Calculated properties

ωB97M-V//ωB97X-D3(BJ) run on gaseous GeCl2(OtBu), name: (tert-butoxo)dichlorogermanium finished: change in the anion's energy on relaxing from the neutral's geometry = -1.05 eV
ωB97M-V//ωB97X-D3(BJ) run on gaseous Zr(MeCp), name: (methylcyclopentadienyl)zirconium (remark: a ground state's spin is unsure; spin-contaminated) finished: change in the anion's energy on relaxing from the neutral's geometry = -0.03 eV